Crystal & Case & Theory & Remark & Zn 2p3/2 BE (vs. E$_{vac}$ of the adsorbate-free surface, one-point calibration to experiment) [eV] \\
\hline
hydroxylated w-ZnO(0001) with a bridging OH coverage of 5.6 nm⁻² & surface Zn atom (bonded to H and 3 O; 1.1 Å below the adsorbate-free surface's top heavy atom) beside reacted SiH3(NiPr2) (split into C6H16NSi (on O) and H (on Zn)), adsorption density 0.92 nm⁻² & HSE06 ΔSCF on r2SCAN+rVV10 geometries & its lab check passed, but had no case like this; the slab has an unscreened polarization field; the slab's own field lowers the top's lines by roughly 0.2 eV against the substrate's; its calibration, in a metal, may not carry over; other products may be lower & 1024.03 \\